Simulation summary

Within CHGNet 0.3.0 (machine-learned potential), Mg3O4Zn (P4/mmm) is found to have a mean atomic volume of 9.8 Å³ per atom. Within PBEsol, a (100) film of Pt2GeSi (about 7 Å thick (on the ordered crystal's own axes), with Pd for the outermost Ge) is found to have a mean nearest-neighbour distance of 2.371 Å, a thickness t measured between outermost atomic centres of 5.626 Å and a nearest-neighbour distance from a substitution site to the rest of the slab of 2.348 Å. A (110) slab of zinc blende cadmium telluride (thickness t = 20.6 Å) was studied in PBEsol, where its ionization energy equals 5.23 eV. Measurements on it find an ionisation energy of 5.79 eV (single crystal, (110) face, 1x1 surface). Within LAK, a (001) slab of B20 cobalt monosilicide (thickness t = 13.2 Å) (remark: doubtful: it includes the strain energy of another functional's geometry) is found to have a surface formation energy of 1.92 J/m^2. The (0001) surface of corundum V2O3 (R-3c) (9.5 Å film) was studied in SevenNet-l3i5 (machine-learned potential), where its surface formation energy equals 1.34 J/m^2. Within PBE, a neutral N vacancy (site 4 of 4) in MgZnSi2N4 (P21) (32-atom cell) is found to have a net magnetic moment of the simulation cell (spin only) of 1 μ_B and a maximum site-projected spin moment of 0.354 μ_B. Within HSE06@PBE, a (100) slab of F4MgZn (Cmmm) (thickness t = 12.9 Å) is found to have an ionization energy of 10.88 eV. Within r2SCAN, the (100) surface of Pb2SnSeTe2 (Imm2) (4.4 Å film) is found to have a mean nearest-neighbour distance of 2.883 Å, a z_max − z_min of the slab's atomic positions of 2.016 Å and a shortest interatomic distance d_min of 2.730 Å. GaBP2 (P3m1) was studied in PBE0@PBE, where its theoretical widest band gap in the vicinity of the Fermi level equals 1.744 eV and its theoretical E_gap (HOMO-LUMO) equals 1.744 eV. GaMgNi2 (Fm-3m) was studied in LDA, where its electronic DOS in a window of about ±0.2 eV centered on the Fermi energy equals 0.581 states/eV per atom and its Fermi-surface average of v_F equals 5.599 10⁵ m/s. A Sr_{La} center in CuLa2Si3 (P-6m2) (1 of 8 replaced) was studied in PBEsol, where its electronic DOS in a window of about ±0.4 eV centered on the Fermi energy equals 0.535 states/eV per atom. A (110) slab of BiHfPt (I4mm) (thickness t = 4.8 Å) was studied in PBE (remark: doubtful), where its electronic DOS in a window of about ±0.2 eV centered on the Fermi energy equals 0.660 states/eV per atom.